First-principles data

At the r2SCAN+rVV10 level, the reaction Ge-H* + MoF6 → Ge-MoF5* + HF on dimerized (100) face of Si$_{0.5}$Ge$_{0.5}$ (2×1 reconstruction, every dimer atom singly H-terminated) (1.22 nm² periodic slab model) (remark: one random arrangement of the alloy) shows a d$_{TS}$(H–F) of the bond formed in the reaction of 1.24 angstrom, a d$_{TS}$(Mo–Ge) of the bond formed in the reaction of 3.10 angstrom, a d$_{TS}$(Ge–H) of the bond cleaved in the reaction of 1.78 angstrom and a lower bound for the imaginary normal-mode frequency of the first-order saddle point of 896 cm^-1.
According to r2SCAN+rVV10, the reaction MoOF3* + H2 → MoHOF2* + HF on disordered RuO2 layer on Ru(0001), with 3.8 OH per nm² (a model of ruthenium's native oxide), carrying the product of O-H* + MoOF4 → O-MoOF3* + HF (1.57 nm² periodic slab model) (remark: one patch of a glass that a learned potential made) has a d$_{TS}$(H–F) of the bond formed in the reaction of 1.10 angstrom, a d$_{TS}$(Mo–H) of the bond formed in the reaction of 1.91 angstrom, a H-H separation in the transition state, bond broken in the reaction of 1.07 angstrom, a d$_{TS}$(Mo–F) of the bond cleaved in the reaction of 2.46 angstrom, a lower bound for the imaginary normal-mode frequency of the first-order saddle point of 392 cm^-1 and a ΔE$_{ZPE}$ of the transition state with respect to the isolated reactants of 0.10 eV.